DFT results

* Cd3PBrI2 in Pm, uniaxially strained by +1.5% along [010]: r2SCAN theoretical band gap 1.80 eV
* Ga2Rh2Y in Fmmm: rSCAN density of states within about 0.4 eV of the Fermi level 0.452 states/eV per atom
* Se2S in C2, -1.2% biaxial strain in the (010) plane: MACE-MPA-0+D3(BJ) (machine-learned potential) energy relative to the unstrained cell 0.926 meV/atom, mean in-plane stress, positive in tension -0.467 GPa
* CuKH2 in C2/m: PBEsol lattice constant a 11.05 Å, lattice constant b 4.617 Å, lattice constant c 5.607 Å, density 2.810 g/cm³, mean distance to the nearest neighbour 1.979 Å, β of the conventional cell 120.2 °
* PbBeSb2 in I-42d, +2% biaxial strain in (100), no Poisson relaxation: AM05 theoretical band gap 0.00 eV
* ThTeF2 in Pmmn, uniaxially strained by -1.6% along [001]: HSE06 lowest optical phonon at the zone centre (negative if imaginary) 63.40 cm⁻¹
* ordered Sr0.5Ca0.5AuGa in P-3m1: HISS theoretical band gap 0.00 eV
* RuCa2H6 in Fm-3m: PBEsol+DMFT largest lasting moment of a d shell in the paramagnet 0.000 μB, largest instantaneous moment of a d shell 1.194 μB